Computed values

Task: estimate the TASK result for V_O–N complex near the a-SiO2/a-InGaZnO4 interface, model 2 (5.7 Å into the amorphous SiO2 from interface 1) (remark: one site in one model; the same calculation in HSE06 missed its lab check).
Answer: 0/-1 trap level above the valence band edge of amorphous InGaZnO4 1.66 eV